{"compound": "clean Ru(0001) vs. methylated amorphous SiO2 as a proxy for SiOCH, with Si-CH3 and OH densities of 2.8 and 1.4 nm⁻²", "system": "initial uptake of tricarbonyl(1,3-cyclohexadiene)ruthenium after the inhibitor aniline (100 Pa; a layer with a one-molecule gap in each cell wherever it stays), 10 Pa precursor partial pressure", "method": "transition-state theory on r2SCAN+rVV10 (no better than guessing on published processes)", "remark": "this method missed its lab check on sticking probabilities; first steps on ideal surfaces, not a film's selectivity; one patch of a glass that a learned potential made; the limits are for a further step that takes 1 s or no time; the slab may have a lower form; this approach missed its lab check on selectivity; uptake on Ru(0001) may be too high; uptake on SiOCH is rough", "lower limit of log10 of the uptake rate on Ru(0001) over that on SiOCH (150 °C)": 14.6, "lower limit of log10 of the uptake rate on Ru(0001) over that on SiOCH (250 °C)": 13.1, "lower limit of log10 of the uptake rate on Ru(0001) over that on SiOCH (350 °C)": 12.0, "upper limit of log10 of the uptake rate on Ru(0001) over that on SiOCH (150 °C)": 15.6, "upper limit of log10 of the uptake rate on Ru(0001) over that on SiOCH (250 °C)": 15.1, "upper limit of log10 of the uptake rate on Ru(0001) over that on SiOCH (350 °C)": 13.5}